* Co2NiGe2 (R3m), under an applied pressure of 4 GPa: PBEsol (remark: without LO-TO splitting) maximum zone-center phonon frequency (no LO-TO splitting) 287 cm⁻¹